Computed values

| Formula | System | Functional | Remark | Result |
|---|---|---|---|---|
| gaseous MgCl(NEt2) | name: chloro(diethylamido)magnesium | G0W0@ωB97X-D3(BJ)//ωB97X-D3(BJ) | not checked against measurements | IE of occupied level 2, numbered from the top with degenerate levels merged 10.9 eV; IE of occupied level 3, numbered from the top with degenerate levels merged 11.3 eV; IE of occupied level 4, numbered from the top with degenerate levels merged 12.2 eV; IE of occupied level 5, numbered from the top with degenerate levels merged 12.4 eV; IE of occupied level 6, numbered from the top with degenerate levels merged 12.5 eV; IE of occupied level 7, numbered from the top with degenerate levels merged 13.4 eV |
| gaseous AlH(NEtMe2) | name: (ethyldimethylamine)hydridoaluminium | G0W0@ωB97X-D3(BJ)//ωB97X-D3(BJ) | not checked against measurements | IE of occupied level 2, numbered from the top with degenerate levels merged 10.1 eV; IE of occupied level 3, numbered from the top with degenerate levels merged 12.1 eV; IE of occupied level 4, numbered from the top with degenerate levels merged 13.0 eV; IE of occupied level 5, numbered from the top with degenerate levels merged 13.3 eV; IE of occupied level 6, numbered from the top with degenerate levels merged 13.7 eV; IE of occupied level 7, numbered from the top with degenerate levels merged 14.0 eV |
| gaseous SnH2(NMe2)2 | name: bis(dimethylamido)dihydridotin | G0W0@ωB97X-D3(BJ)//ωB97X-D3(BJ) | not checked against measurements | IE of occupied level 2, numbered from the top with degenerate levels merged 8.4 eV; IE of occupied level 3, numbered from the top with degenerate levels merged 11.1 eV; IE of occupied level 4, numbered from the top with degenerate levels merged 11.6 eV; IE of occupied level 5, numbered from the top with degenerate levels merged 11.9 eV; IE of occupied level 6, numbered from the top with degenerate levels merged 12.9 eV; IE of occupied level 7, numbered from the top with degenerate levels merged 13.7 eV |
| gaseous MgF2 | name: magnesium difluoride | G0W0@ωB97X-D3(BJ)//ωB97X-D3(BJ) | not checked against measurements | IE of occupied level 2, numbered from the top with degenerate levels merged 14.3 eV; IE of occupied level 3, numbered from the top with degenerate levels merged 14.9 eV; IE of occupied level 4, numbered from the top with degenerate levels merged 34.8 eV |
| gaseous SbH2(NiPr2) | name: (diisopropylamido)dihydridoantimony | G0W0@ωB97X-D3(BJ)//ωB97X-D3(BJ) | not checked against measurements | IE of occupied level 2, numbered from the top with degenerate levels merged 9.2 eV; IE of occupied level 3, numbered from the top with degenerate levels merged 11.3 eV; IE of occupied level 4, numbered from the top with degenerate levels merged 11.8 eV; IE of occupied level 5, numbered from the top with degenerate levels merged 11.9 eV; IE of occupied level 6, numbered from the top with degenerate levels merged 12.1 eV; IE of occupied level 7, numbered from the top with degenerate levels merged 12.7 eV |
| gaseous SnMe3(SiH3) | name: trimethyl(silyl)tin | G0W0@ωB97X-D3(BJ)//ωB97X-D3(BJ) | not checked against measurements | IE of occupied level 2, numbered from the top with degenerate levels merged 10.2 eV; IE of occupied level 3, numbered from the top with degenerate levels merged 12.4 eV; IE of occupied level 4, numbered from the top with degenerate levels merged 13.8 eV; IE of occupied level 5, numbered from the top with degenerate levels merged 14.2 eV; IE of occupied level 6, numbered from the top with degenerate levels merged 14.9 eV; IE of occupied level 7, numbered from the top with degenerate levels merged 17.8 eV |
| gaseous TeF2 | name: tellurium difluoride | G0W0@ωB97X-D3(BJ)//ωB97X-D3(BJ) | not checked against measurements | IE of occupied level 2, numbered from the top with degenerate levels merged 14.3 eV; IE of occupied level 3, numbered from the top with degenerate levels merged 14.9 eV; IE of occupied level 4, numbered from the top with degenerate levels merged 15.3 eV; IE of occupied level 5, numbered from the top with degenerate levels merged 16.0 eV; IE of occupied level 6, numbered from the top with degenerate levels merged 16.8 eV; IE of occupied level 7, numbered from the top with degenerate levels merged 21.4 eV |
| gaseous AlCl(AsH3) | name: (arsine)chloroaluminium | G0W0@ωB97X-D3(BJ)//ωB97X-D3(BJ) | not checked against measurements | IE of occupied level 2, numbered from the top with degenerate levels merged 10.6 eV; IE of occupied level 3, numbered from the top with degenerate levels merged 11.6 eV; IE of occupied level 4, numbered from the top with degenerate levels merged 11.7 eV; IE of occupied level 5, numbered from the top with degenerate levels merged 13.5 eV; IE of occupied level 6, numbered from the top with degenerate levels merged 13.8 eV; IE of occupied level 7, numbered from the top with degenerate levels merged 21.0 eV |
| gaseous SnCl2(NMe2)2 | name: dichlorobis(dimethylamido)tin | G0W0@ωB97X-D3(BJ)//ωB97X-D3(BJ) | not checked against measurements | IE of occupied level 2, numbered from the top with degenerate levels merged 9.1 eV; IE of occupied level 3, numbered from the top with degenerate levels merged 11.5 eV; IE of occupied level 4, numbered from the top with degenerate levels merged 11.5 eV; IE of occupied level 5, numbered from the top with degenerate levels merged 11.8 eV; IE of occupied level 6, numbered from the top with degenerate levels merged 12.3 eV; IE of occupied level 7, numbered from the top with degenerate levels merged 12.7 eV |
| gaseous Sb(SiH3)3 | name: tris(silyl)antimony | G0W0@ωB97X-D3(BJ)//ωB97X-D3(BJ) | not checked against measurements | IE of occupied level 2, numbered from the top with degenerate levels merged 9.9 eV; IE of occupied level 3, numbered from the top with degenerate levels merged 12.4 eV; IE of occupied level 4, numbered from the top with degenerate levels merged 12.9 eV; IE of occupied level 5, numbered from the top with degenerate levels merged 13.2 eV; IE of occupied level 6, numbered from the top with degenerate levels merged 15.9 eV; IE of occupied level 7, numbered from the top with degenerate levels merged 17.8 eV |
| gaseous MgBr(OH) | name: bromo(hydroxo)magnesium | G0W0@ωB97X-D3(BJ)//ωB97X-D3(BJ) | not checked against measurements | IE of occupied level 2, numbered from the top with degenerate levels merged 11.4 eV; IE of occupied level 3, numbered from the top with degenerate levels merged 11.9 eV; IE of occupied level 4, numbered from the top with degenerate levels merged 16.6 eV; IE of occupied level 5, numbered from the top with degenerate levels merged 23.3 eV; IE of occupied level 6, numbered from the top with degenerate levels merged 29.7 eV |
| gaseous Ga(GeH3)Cl2 | name: dichloro(germyl)gallium | G0W0@ωB97X-D3(BJ)//ωB97X-D3(BJ) | not checked against measurements | IE of occupied level 2, numbered from the top with degenerate levels merged 11.6 eV; IE of occupied level 3, numbered from the top with degenerate levels merged 12.2 eV; IE of occupied level 4, numbered from the top with degenerate levels merged 12.5 eV; IE of occupied level 5, numbered from the top with degenerate levels merged 12.7 eV; IE of occupied level 6, numbered from the top with degenerate levels merged 13.0 eV; IE of occupied level 7, numbered from the top with degenerate levels merged 13.2 eV |
| gaseous InMe2(dmae) | name: (2-dimethylaminoethoxo)dimethylindium | G0W0@ωB97X-D3(BJ)//ωB97X-D3(BJ) | not checked against measurements | IE of occupied level 2, numbered from the top with degenerate levels merged 9.1 eV; IE of occupied level 3, numbered from the top with degenerate levels merged 9.5 eV; IE of occupied level 4, numbered from the top with degenerate levels merged 10.0 eV; IE of occupied level 5, numbered from the top with degenerate levels merged 11.7 eV; IE of occupied level 6, numbered from the top with degenerate levels merged 12.9 eV; IE of occupied level 7, numbered from the top with degenerate levels merged 13.2 eV |
| gaseous In(O2CH) | name: (formato)indium | G0W0@ωB97X-D3(BJ)//ωB97X-D3(BJ) | not checked against measurements | IE of occupied level 2, numbered from the top with degenerate levels merged 11.0 eV; IE of occupied level 3, numbered from the top with degenerate levels merged 12.9 eV; IE of occupied level 4, numbered from the top with degenerate levels merged 14.9 eV; IE of occupied level 5, numbered from the top with degenerate levels merged 15.6 eV; IE of occupied level 6, numbered from the top with degenerate levels merged 16.5 eV; IE of occupied level 7, numbered from the top with degenerate levels merged 19.8 eV |
| gaseous InH2(OMe) | name: dihydrido(methoxo)indium | G0W0@ωB97X-D3(BJ)//ωB97X-D3(BJ) | not checked against measurements | IE of occupied level 2, numbered from the top with degenerate levels merged 10.1 eV; IE of occupied level 3, numbered from the top with degenerate levels merged 11.2 eV; IE of occupied level 4, numbered from the top with degenerate levels merged 13.2 eV; IE of occupied level 5, numbered from the top with degenerate levels merged 14.6 eV; IE of occupied level 6, numbered from the top with degenerate levels merged 14.9 eV; IE of occupied level 7, numbered from the top with degenerate levels merged 15.7 eV |
| gaseous AlCl3 | name: aluminium trichloride | G0W0@ωB97X-D3(BJ)//ωB97X-D3(BJ) | not checked against measurements | IE of occupied level 2, numbered from the top with degenerate levels merged 12.7 eV; IE of occupied level 3, numbered from the top with degenerate levels merged 13.3 eV; IE of occupied level 4, numbered from the top with degenerate levels merged 14.2 eV; IE of occupied level 5, numbered from the top with degenerate levels merged 16.0 eV; IE of occupied level 6, numbered from the top with degenerate levels merged 25.4 eV; IE of occupied level 7, numbered from the top with degenerate levels merged 25.9 eV |
| gaseous SnCl4(NH3) | name: amminetetrachlorotin | G0W0@ωB97X-D3(BJ)//ωB97X-D3(BJ) | not checked against measurements | IE of occupied level 2, numbered from the top with degenerate levels merged 11.8 eV; IE of occupied level 3, numbered from the top with degenerate levels merged 12.0 eV; IE of occupied level 4, numbered from the top with degenerate levels merged 12.2 eV; IE of occupied level 5, numbered from the top with degenerate levels merged 13.8 eV; IE of occupied level 6, numbered from the top with degenerate levels merged 14.6 eV; IE of occupied level 7, numbered from the top with degenerate levels merged 17.4 eV |
| gaseous SnCl2(NCMe) | name: (acetonitrile)dichlorotin | G0W0@ωB97X-D3(BJ)//ωB97X-D3(BJ) | not checked against measurements | IE of occupied level 2, numbered from the top with degenerate levels merged 10.8 eV; IE of occupied level 3, numbered from the top with degenerate levels merged 11.1 eV; IE of occupied level 4, numbered from the top with degenerate levels merged 11.4 eV; IE of occupied level 5, numbered from the top with degenerate levels merged 11.7 eV; IE of occupied level 6, numbered from the top with degenerate levels merged 12.3 eV; IE of occupied level 7, numbered from the top with degenerate levels merged 13.5 eV |